Crystal  Case  Theory  Remark  Apparent activation barrier, referenced to the gas-phase reactant [eV]
surface reaction SiH<sub>3</sub>OH_ads → SiH<sub>3</sub>_ads + OH_ads over Ru(10-15)  -  RPBE//rev-vdW-DF2  it probably has a faster way to split; only an estimate, as no saddle converged; a reactant or product has no intact minimum  -0.78
the reaction CH3OH* → CH2OH* + H* on Mo(110) precovered with 10.7 F per nm²  1.12 nm² cell  r2SCAN+rVV10//rev-vdW-DF2  the same calculation in rev-vdW-DF2 missed its lab check on clean surfaces' barriers; the layer has a lower arrangement that the search missed; the barrier may be too high, as the path starts above the reactants' lowest state; counts from the reactant's rearranged layer; the top may be too high, as its layer is in a higher form than the reactant's; any barrier to entering the layer is left out  -0.18
the reaction CO2* → CO* + O* on Rh(211) precovered with 15.0 O per nm²  1.07 nm² cell  rev-vdW-DF2  this method missed its lab check on clean surfaces' barriers; the barrier may be too high, as the path starts above the reactants' lowest state; the layer rearranges into a higher form than its reference, and a lower one may exist; the search may have missed a lower arrangement of the layer  2.27